Computed values

We ran WC on vanadium-site molybdenum in Ta2NbVN4 (P-6m2) (on 1 of 4 sublattice sites) (remark: doubtful: it includes the strain energy of another functional's geometry) and found that its substitution energy E_sub is 1.3 eV.